First-principles data

Zr2PdAu (space group P4/mmm, tetragonal) by r2SCAN → Zr-4d N(E_F) per eV per Zr atom 1.40, Pd-4d N(E_F) per eV per Pd atom 0.29, Au-5d N(E_F) per eV per Au atom 0.14
PtAu3In2 (space group C2/m, monoclinic) by r2SCAN → Pt-5d N(E_F) per eV per Pt atom 0.21, Au-5d N(E_F) per eV per Au atom 0.080, In-5s N(E_F) per eV per In atom 0.11, In-5p N(E_F) per eV per In atom 0.32
Sr3Ag2Ga9 (space group Immm, orthorhombic) by r2SCAN → Sr-4d N(E_F) per eV per Sr atom 0.23, Ag-4d N(E_F) per eV per Ag atom 0.045, Ga-4s N(E_F) per eV per Ga atom 0.041, Ga-4p N(E_F) per eV per Ga atom 0.19
Fe4Pd5Pt2 (space group C2/m, monoclinic) by r2SCAN → Fe-3d N(E_F) per eV per Fe atom 0.72, Pd-4d N(E_F) per eV per Pd atom 0.33, Pt-5d N(E_F) per eV per Pt atom 0.31
Ba2Ag4Zn3In (space group P-4m2, tetragonal) by r2SCAN → Ba-5d N(E_F) per eV per Ba atom 0.69, Ag-4d N(E_F) per eV per Ag atom 0.034, Zn-3d N(E_F) per eV per Zn atom 0.004, In-5s N(E_F) per eV per In atom 0.036, In-5p N(E_F) per eV per In atom 0.97
AgIn4F12 (space group I4/mmm, tetragonal) by r2SCAN → Ag-4d N(E_F) per eV per Ag atom 0.001, In-5s N(E_F) per eV per In atom 0.16, In-5p N(E_F) per eV per In atom 0.040, F-2p N(E_F) per eV per F atom 0.015
La2ScCu2 (space group P4/mbm, tetragonal) by r2SCAN → La-5d N(E_F) per eV per La atom 1.24, La-4f N(E_F) per eV per La atom 0.15, Sc-3d N(E_F) per eV per Sc atom 1.10, Cu-3d N(E_F) per eV per Cu atom 0.070
Y2Pd3Ga5 (space group Cmc21, orthorhombic) by r2SCAN → Y-4d N(E_F) per eV per Y atom 0.57, Pd-4d N(E_F) per eV per Pd atom 0.18, Ga-4s N(E_F) per eV per Ga atom 0.048, Ga-4p N(E_F) per eV per Ga atom 0.34
Ti4Nb3Bi (space group P4/mmm, tetragonal) by r2SCAN → Ti-3d N(E_F) per eV per Ti atom 0.74, Nb-4d N(E_F) per eV per Nb atom 0.66, Bi-6s N(E_F) per eV per Bi atom 0.014, Bi-6p N(E_F) per eV per Bi atom 0.14
La3PtCu3 (space group Imm2, orthorhombic) by r2SCAN → La-5d N(E_F) per eV per La atom 1.27, La-4f N(E_F) per eV per La atom 0.11, Pt-5d N(E_F) per eV per Pt atom 0.14, Cu-3d N(E_F) per eV per Cu atom 0.085
TaNb3W4 (space group Pmmm, orthorhombic) by r2SCAN → Ta-5d N(E_F) per eV per Ta atom 0.50, Nb-4d N(E_F) per eV per Nb atom 0.49, W-5d N(E_F) per eV per W atom 0.65
Ca6Mg5Al (space group Immm) by r2SCAN → Ca-3d N(E_F) per eV per Ca atom 0.67, Al-3p N(E_F) per eV per Al atom 0.74